{"formula": "monoclinic HfO2", "sg": "P21/c", "case": "Mg on Hf's site next to Nb on Hf's site, charge -1, atom: Mg with 7 O at 2.05 to 2.44 Å, part of the defect", "xc": "r²SCAN ΔSCF", "remark": "such values missed their lab check, which had only other elements; the frozen core may make Mg's shifts 10 to 20% too large", "Mg 2p core-level binding energy shift relative to substitutional Mg on the Hf site in charge state -2 [eV]": 0.38, "Mg 2p initial-state CLS vs. Mg_Hf (q = -2) [eV]": 0.38, "final-state screening term in ΔE_B(Mg 2p) relative to Mg_Hf(q = -2) [eV]": 0.00}
{"formula": "α-cristobalite SiO2(101) with 4.9 single silanols per nm²", "case": "band of the Hf-O stretch of OH bonded to Hf (the higher in wavenumber of 2 such; one mode per cell) at the reacting site after the step O-HfCl2(OH)* + H2O → O-HfCl(OH)2* + HCl (earlier: HfCl4 binds at O-H and loses Cl as HCl, then H2O replaces the grafted group's Cl with OH, releasing HCl), 1.6 nm² cell", "xc": "rev-vdW-DF2", "remark": "not checked against measurements; the product may have lower forms; less sure, as it couples to atoms that were held", "IR intensity per cell from the dynamic dipole normal to the surface [km/mol]": 25}